DFT results

molybdenum cobalt nickel silicide (Mo3CoNi2Si3) [Imm2, #44], (100) surface plane, slab thickness = 3.7 Å / r2SCAN meta-GGA / density of states within about 0.2 eV of the Fermi energy: 0.777 states/eV per atom
Pd [R-3m, #166], (0001) surface plane, slab thickness = 20.4 Å / MS1 / density of states within about 0.2 eV of the Fermi energy: 1.948 states/eV per atom